When a Si atom (bonded to 3 Si at 2.35 to 2.49 Å; 2.0 Å from the defect's centre; 7.8 Å into the Si from the interface) at a Si vacancy (charge 0; 8.8 Å into the Si from the interface) in a stack of atomistic model 3 of SiO₂ on the (001) surface of silicon is calculated with PBEsol ΔSCF on HSE06 geometries (remark: atoms' shifts narrowly missed their lab check; one small model of the interface; the frozen core made Si's shifts 12% too large in test molecules; not converged with the cell's size), the BE(Si 2p) − mean BE(Si 2p inside defect-free Si) is -0.06 eV and the initial-state component of the Si 2p binding-energy shift, referenced to the average peak position inside the pristine silicon is 0.36 eV. When 1.85 at.% B-substituted Ge (Fd-3m, impurity density 8.1×10²⁰ cm⁻³) (periodic dopants in the neutral charge state, undoped r2SCAN lattice vectors, spin-orbit effects omitted, bottom of the conduction band taken at L) is calculated with TASK on r²SCAN geometries (remark: not checked against measurements), the number of mobile holes per impurity atom is 1.